Simulation summary

| compound | case | theory | remark | segregation energy at the most stable site, relative to a substitutional site in bulk Cu (negative = favorable segregation) [eV] |
|---|---|---|---|---|
| S-doped Σ3 (112)[11̄0] symmetric tilt grain boundary of fcc Cu | 1 solute atom per 0.63 nm² | RPBE | the same calculation in r2SCAN missed its lab check | -0.40 |